[optB88-vdW//rev-vdW-DF2] reaction Ru(dmbd)(CO)3* → Ru(CO)3* + dmbd* on Ru(0001) precovered with 7.5 NH per nm², 1.59 nm² cell, dmbd: 2,3-dimethylbutadiene (remark: the same calculation in rev-vdW-DF2 missed its lab check on clean surfaces' barriers; a lower path may have been missed; only an estimate, as no saddle converged): activation barrier from the adsorbed reactant = 1.09 eV, energy of the transition state relative to the gas-phase reactant = -1.66 eV
[rev-vdW-DF2] the reaction SiHCl2* → SiHCl* + Cl* on Si-terminated C49-TiSi2(021) (axes a < c < b) (remark: this method missed its lab check): activation barrier from the adsorbed reactant = 0.58 eV
[optB88-vdW//rev-vdW-DF2] surface reaction CH3CHC(a) → CH2CHC(a) + H(a) on the Si termination of hexagonal MoSi2(10-11) (remark: the same calculation in rev-vdW-DF2 missed its lab check; the surface itself rearranges): activation barrier from the adsorbed reactant = 1.45 eV
[RPBE//rev-vdW-DF2] SiH2F2(ads) → SiH2F(ads) + F(ads) on the Ir(211) surface (remark: it probably has a faster way to split; the reactant is unbound in this method, so this means little): activation barrier from the adsorbed reactant = 0.78 eV
[r²SCAN+rVV10//rev-vdW-DF2] MoF6* → MoF5* + F* on Mo(110) precovered with 5.3 CH3/nm², 1.12 nm² cell (remark: the same calculation in rev-vdW-DF2 missed its lab check on clean surfaces' barriers; the barrier may be too high, as the path starts above the reactants' lowest state): activation barrier from the adsorbed reactant = 0.31 eV, energy of the transition state relative to the gas-phase reactant = -2.88 eV
[r²SCAN+rVV10//rev-vdW-DF2] the reaction Ti(N(CH3)2)N* → TiN* + N(CH3)2* on N/Ti-terminated TiN(100) (remark: the same calculation in rev-vdW-DF2 missed its lab check): activation barrier from the adsorbed reactant = 2.03 eV
[rev-vdW-DF2] cyclo[CH2CH2CHCHCH]* → CpH* + H* on Rh(111) (remark: this method missed its lab check; the saddle is mainly another motion than the bond's breaking): activation barrier from the adsorbed reactant = 0.35 eV
[RPBE//rev-vdW-DF2] cleavage of iodine from surface-bound SiICH2CHCH2, with SiCH2CHCH2 and I both staying adsorbed, on CoSi2(111) terminated by silicon: activation barrier from the adsorbed reactant = 0.38 eV
[RPBE//rev-vdW-DF2] the reaction CH3CH* → CH2CH* + H* on Si-terminated MnP-type RhSi(011) (axes b < a < c): activation barrier from the adsorbed reactant = 1.02 eV
[r²SCAN+rVV10//rev-vdW-DF2] the reaction CHNH2* → CNH2* + H* on Al/Sc-terminated Al3Sc(111) (remark: the same calculation in rev-vdW-DF2 missed its lab check): activation barrier from the adsorbed reactant = 1.43 eV
[optB88-vdW//rev-vdW-DF2] the reaction BOC(CF3)(CHC(CF3)(O))* → hfac* + B* on Cu(111), hfac: hexafluoroacetylacetonate (remark: the same calculation in rev-vdW-DF2 missed its lab check): activation barrier from the adsorbed reactant = 1.90 eV
[optB88-vdW//rev-vdW-DF2] the reaction CH3C(CH3)C(CH3)CH3* → CH3C(CH2)C(CH3)CH3* + H* on Al-terminated RuAl(100) (remark: the same calculation in rev-vdW-DF2 missed its lab check): activation barrier from the adsorbed reactant = 0.98 eV, energy of the transition state relative to the gas-phase reactant = 0.21 eV